compound & space group & theory & calculated energy band gap [eV] \\
\hline
AlIn₂PAs₂ & Cm, #8 & HSE06@PBE & 1.09 \\